Simulation summary

the reactant complex of the gas-phase oxidative addition CuI + CH3OH → CuH(CH3O)I, singlet by r2SCAN-D4//ωB97X-D3(BJ) (remark: not checked against measurements) → ΔH(298 K) relative to separated reactants -121.2 kJ mol⁻¹
a-Ga-Zn-O (cation ratio Ga:Zn = 1:2), O atom (bonded to 2 Ga and 1 Zn at 1.86 to 1.97 Å), no defects, quench #5 by DFT-r2SCAN (remark: such values missed their lab check; a learned potential made the glass) → ¹⁷O NMR quadrupolar coupling parameter C_Q 4.77 MHz, asymmetry parameter of the nuclear quadrupole interaction 0.24
α-cristobalite SiO$_{2}$(101) with 4.9 NH$_{2}$ per nm², etch step (*O)2SiF2 + HF(g) + H2O(g) → (*O)SiF3 + *OH + H2O(g) (HF breaking the Si-O back bond, with H2O as the proton's relay; once the site has reacted with 1 HF), simulation box with 1.63 nm² in-plane area by HSE06-D3(BJ)//r2SCAN+rVV10 (remark: the surface is metastable, as it has a lower form) → computed initial thin-slab band gap including surface states 6.05 eV, highest occupied orbital energy of the initial slab on the absolute vacuum scale -6.88 eV, vacuum-aligned LUMO level of the starting slab -0.83 eV, computed electronic gap of the thin product slab (surface states included, no gas-phase products present) 5.92 eV, highest occupied orbital energy ε$_{HOMO}$ of the slab relative to E$_{vac}$ (post-step, any volatile product removed) -6.81 eV, E$_{LUMO}$ of the reacted slab (E$_{vac}$ = 0, any gas product removed) -0.89 eV
gas-phase ligand exchange Co(EtCp)2 + AlH3 → CoH(EtCp) + AlH2(EtCp) by transition-state theory with Eckart tunneling on ωB97M-V//ωB97X-D3(BJ) (remark: not checked against measurements; needs a change of spin, so may be far slower; another path, which needs no crossing of spins, may set the rate; overstated, as the saddle lies below the reactants) → log10 of the reaction probability per collision at 100 °C, quartet path, high-pressure limit -6.7, log10 of the reaction probability per collision at 200 °C, quartet path, high-pressure limit -4.5, log10 of the reaction probability per collision at 300 °C, quartet path, high-pressure limit -3.5, log10 of the reaction probability per collision at 400 °C, quartet path, high-pressure limit -3.3
monoclinic ZrO2 in P21/c, Ag on Zr's site, charge 0, spin 1/2, about C1 symmetry, nucleus: Zr with 7 O at 2.08 to 2.18 Å, 2.08 Å from the atom with the most spin by r2SCAN on HSE06 geometries (remark: a lower, rearranged state exists; the isotropic part is numerically unsure by about 3 MHz; the isotropic part lacks core polarization; in a test radical the isotropic part was over 25% off the all-electron value) → a$_{iso}$(⁹¹Zr) 13.2 MHz
HfF$_{4}$($\bar{1}$11) surface, reaction Hf(acac)2* + 2 F* → Hf vacancy + HfF2(acac)2(g) at a top Hf atom (originally bonded to 6 F), periodic surface cell, 1.78 nm² in area by RPBE//r2SCAN+rVV10 (remark: not checked against measurements) → energy to desorb the etch product 0.69 eV
Nb2N in P-31m, Au migration by the interstitial mechanism by DFT-r2SCAN (remark: not checked against measurements; a lower, disordered structure isn't counted) → migration energy in the (001) plane 1.19 eV, upper limit on the migration energy for diffusion in all three dimensions 2.35 eV, highest saddle-point energy along the Au diffusion path relative to bulk Au 7.69 eV
hydroxylated ($\bar{1}$11) facet of monoclinic HfO$_{2}$ carrying 2.3 terminal OH per nm², 2.3 bridging OH per nm² and 2.3 H$_{2}$O per nm², etch step *Hf + *OH + HF(g) + NH3(g) → *Hf-F + H2O(g) + NH3(g) (HF turning OH into H2O, with NH3 as the proton's relay), periodic surface cell, 1.31 nm² in area by rev-vdW-DF2//r2SCAN+rVV10 (remark: not checked against measurements; a higher saddle may lie on the way; the saddle covers only a later part of the step) → activation energy from the adsorbed state 0.11 eV
cubic GaAs, $\mathrm{Sn_{Ga}}$-$\mathrm{H_{i}}$, charge +1, spin 1/2, about C3v symmetry, nucleus: Ga with 4 As at 2.45 to 2.47 Å, 4.09 Å from the atom with the most spin, mean of 3 alike by DFT-HSE06 (remark: this charge is never the stable one) → Voronoi spin population of the atom 0.018 electrons, PAW-sphere s spin population of the atom 0.002 electrons, l = 1 component of the spin population in the atom's PAW sphere 0.011 electrons, d-projected spin magnetization within the atom's PAW sphere 0.004 electrons
bare AlN(10-10), surface N atom (bonded to 3 Al, and to B of the adsorbate; 0.1 Å below the adsorbate-free surface's top heavy atom) beside intact adsorbed BF3, coverage 1.08 per nm² by r2SCAN ΔSCF on r2SCAN+rVV10 geometries (remark: its lab check passed, but had no case like this; at best metastable, as a reacted form is lower; a bond of the surface opens) → N 1s BE (vs. E$_{vac}$ of the adsorbate-free surface, one-point calibration to experiment) 401.92 eV, nitrogen 1s core-electron binding energy shift (ΔCEBE) from the same level in the substrate 0.81 eV, N 1s initial-state shift vs. the substrate line 0.42 eV, relaxation contribution to the N 1s chemical shift with respect to the substrate peak 0.39 eV
alpha-Al$_{2}$O$_{3}$, $\mathrm{Ag_{i}}$, charge +2, spin 1/2, about Ci symmetry, nucleus: O with 4 Al at 1.92 to 2.10 Å and 1 Ag at 2.07 Å, 2.07 Å from the atom with the most spin, mean of 4 alike by DFT-HSE06 → principal component of A(¹⁷O) with the smallest absolute value -15.4 MHz, oxygen-17 hyperfine interaction tensor eigenvalue with the middle absolute value -15.6 MHz, ¹⁷O A-tensor eigenvalue of largest magnitude -88.1 MHz, core-polarization contribution to the ¹⁷O isotropic hyperfine coupling constant 19.9 MHz
4H-SiC in P6$_{3}$mc, $\mathrm{F_{C}}$-$\mathrm{P_{C}}$, 4H polytype, charge +1, spin 1/2, on the quasi-cubic site of C and the quasi-cubic site of C, about C1 symmetry, nucleus: Si with 4 C at 1.87 to 1.90 Å, 2.98 Å from the atom with the most spin by DFT-HSE06 (remark: the isotropic part lacks core polarization) → isotropic part of the ²⁹Si hyperfine tensor -23.0 MHz, ²⁹Si anisotropic HFCC A$_{aniso}$ (A∥ = A$_{iso}$ + 2A_aniso) -1.11 MHz
Mo(110), with half a layer of O in threefold hollows (2×1), band of the rock of CH3 bonded to Si (mixed with the antisymmetric Si-C stretch of CH3 bonded to Si; the 2nd highest in wavenumber of 3 such; 2 modes per cell) at the reacting site after the step SiMe3(NMe2) → SiMe3* + NMe2*, 1.1 nm² cell by rev-vdW-DF2 (remark: not checked against measurements; the product may have lower forms) → IR intensity per cell from the dynamic dipole normal to the surface 6.4 km/mol
TiO$_{2}$ (anatase, (101) surface, no adsorbates), ordered monolayer of C6H6O (R-OH → RO* + H*, R = phenyl, H* on a surface anion), packing density 2.58 molecules/nm², 1 per supercell by rev-vdW-DF2 (remark: this kind of calculation missed its lab check; such changes were mostly too negative) → Φ$_{coated}$ − Φ$_{uncoated}$ (step in E$_{vac}$ at zero band bending) -0.98 eV
amorphous In-Ga oxide (In:Ga = 2:1), O atom (bonded to 2 In and 2 Ga; 3.99 Å from the defect) at interstitial H (charge -1; as a hydroxyl; nearest metals In at 2.6 Å, In at 2.6 Å, In at 2.6 Å, Ga at 2.8 Å and In at 2.9 Å) by LAK on r2SCAN geometries (remark: such values missed their lab check; a learned potential made the glass; it may ionize in a larger cell; metals trap two of the electrons, and in HSE06 such forms are almost never as stable as charge +1) → ¹⁷O NMR quadrupolar coupling parameter C_Q 2.28 MHz
clean ZrN(100) surface, etch step *NH2 + *NH → *N + NH3(g) (NH3 forming from NH2 and a neighbouring NH; once the site has reacted with 3 HF), periodic surface cell, 1.36 nm² in area by r2SCAN+rVV10 (remark: not checked against measurements; a higher saddle may lie on the way; its electronic state is in doubt; the initial surface may have a lower form; the saddle covers only a later part of the step) → E$_{a}$ 0.64 eV